Calculated properties

Formula & Symmetry & System & experiment & Functional & Remark & Result \\
\hline
Hg2MgS3 & P3m1 & - & - & DFT (r2SCAN) & - & atomic volume 24.9 Å³ per atom \\
Se8WZr3 & Pmm2 & - & - & rev-vdW-DF2 & - & density ρ 6.333 g cm⁻³; avg. NN distance rNN 2.646 angstrom; lattice constant a 3.569 angstrom; length of lattice vector b 12.83 angstrom; c lattice constant 6.238 angstrom; Zr–neighbour distance averaged over the 6 closest atoms 2.697 angstrom \\
r-BN & - & - & - & TPSS & - & orientationally averaged effective hole mass (harmonic average) 0.913 m_0 \\
Fe & - & (110) surface slab, around 11 Å in thickness & - & DFT (r2SCAN) & doubtful & work function Φ 4.46 eV \\
Si-III & - & - & band gap 0.03 eV (BC8, direct) & HSE03 & - & calculated band-gap energy 0.00 eV \\
TiVO4 & Cmmm & - & - & DFT (PBE) & - & magnetic moment 0.17 Bohr magnetons per atom \\
AsK2Mg2Sb & C2/c & substitutional Te impurity at the As site, 1 out of 4 & - & DFT (r2SCAN) & - & calculated widest gap in the density of states around EF 1.762 eV; calculated energy of the lowest unoccupied state relative to the highest occupied state 0.000 eV \\
Ni2GeSi & - & (010) film, about 12 Å thick (on the ordered crystal's own axes), with Ti for the outermost Ge & - & DFT (r2SCAN) & - & magnetic moment 0.12 Bohr magnetons per atom \\
FeSe & - & (10-10) film, about 10 Å thick & - & DFT (PBE) & - & work function Φ 4.90 eV \\
SSe3W2 & P3m1 & substitutional Bi impurity at the S site, 1 out of 4 & - & PBE+D3(BJ) & doubtful: the moment doesn't fit the electron count, so bands are partly filled on this k-mesh & cell spin magnetic moment 0.593 Bohr magnetons; maximum local spin moment 0.093 Bohr magnetons \\
STaTe(001) & F-43m & 10.6 Å thick film & - & DFT (PBE) & - & surface energy σ 0.24 J/m² \\
HfZrC & Pmn21 & - & - & DFT (PBE) & - & N(E) within ~0.4 eV of EF 0.641 states/eV per atom \\
AlAsGa2Sb2(100) & I-4m2 & 10.7 Å thick film & - & DFT (PBEsol) & - & surface energy σ 0.40 J/m² \\
CdTe & - & (110) film, about 9 Å thick, with S for the outermost Te & - & DFT (PBEsol) & - & electron affinity 4.55 eV \\
CsRbMg2Cl6 & P-6m2 & - & - & DFT (PBE) & - & ΔEf -1.99 eV atom⁻¹ \\
SiO2 & Pna21 & (100) surface, 5.1 Å film & SiO2 (amorphous): mean surface energy 0.259 J/m² (296 K, surface enthalpy, dried precipitated silica gel, heat of solution calorimetry) & Vashishta (force field) & - & surface energy σ 0.46 J/m² \\
InO6Ti3 & R3 & - & - & RPBE & doubtful: it includes the strain energy of another functional's geometry & ΔEf -2.29 eV atom⁻¹ \\
CSi7 & P-1 & substitutional N impurity at the C site, 1 out of 4 & - & optB88-vdW & - & N(E) within ~0.4 eV of EF 0.123 states/eV per atom \\
ZnSnAsSb & R3m & neutral As-on-Sn antisite, 28-atom cell, from the pure elements & - & DFT (PBE) & doubtful: it includes the strain energy of another functional's geometry & ΔEf 0.47 eV \\
CoCu(11-20) & P-6m2 & 4.9 Å thick film & - & DFT (LDA) & - & surface energy σ 2.93 J/m² \\
Cr2MnO4 & I4_1md & neutral Cr antisite on the Mn site, calculated in a cell of 28 atoms & - & DFT (PBEsol) & - & cell spin magnetic moment 1.001 Bohr magnetons; maximum local spin moment 4.211 Bohr magnetons \\
AsInS4 & P2/m & 2D sheet, 2L & - & PBE+D3(BJ) & - & cleaving energy 0.38 J/m² \\
BrKO3 & R3m & neutral K vacancy, calculated in a cell of 45 atoms & - & DFT (PBE) & - & average outward relaxation of the first-neighbor shell around the defect 0.197 angstrom; maximum host-atom displacement 0.346 angstrom \\
H4MgMnO4 & - & 2D sheet & - & SevenNet-l3i5 (machine-learned potential) & not the ground state; doubtful: the cell and its end members may not have kept one structure & mixing energy relative to isostructural H2MgO2 and H2MnO2 sheets 1.048 meV atom⁻¹ \\
Sb4Se3Te3 & Pm & 2D sheet, 1 layer thick & - & MACE-MPA-0+D3(BJ) (machine-learned potential) & - & ΔEf -0.10 eV atom⁻¹ \\
Sc2InAlN4 & P2/m & Sr substituting for Sc (site 1 of 2), under -0.5% of biaxial strain in the (001) plane (on the ordered crystal's own axes), 1 in 8 & - & DFT (r2SCAN) & doubtful: the moment doesn't fit the electron count, so bands are partly filled on this k-mesh & cell spin magnetic moment 0.850 Bohr magnetons; maximum local spin moment 0.110 Bohr magnetons \\
NaCl-type OSr(110) & - & 5.4 Å thick film & - & DFT (r2SCAN) & - & E_vac − E_VBM 2.87 eV \\
alpha-PbO2-type GeO2(010) & - & 10.8 Å thick film & - & WC & - & electron affinity 6.50 eV \\
WMoTe4 & P-6m2 & neutral Mo-on-Te antisite (next to 3 W), 24-atom cell & - & DFT (PBEsol) & - & calculated energy of the lowest unoccupied state relative to the highest occupied state 0.000 eV \\
MgO3Zn2 & Cm & substitutional Y impurity at the Mg site (site 1 of 2), 1 out of 6 & - & MACE-MPA-0 (machine-learned potential) & - & substitution energy -0.69 eV \\
AgLi2NaS2 & P-4m2 & - & - & DFT (PBE) & - & atomic volume 18.9 Å³ per atom \\
OSZn2 & P4/mmm & - & - & hybrid DFT (HSE06) & - & calculated Eg^dir 2.572 eV \\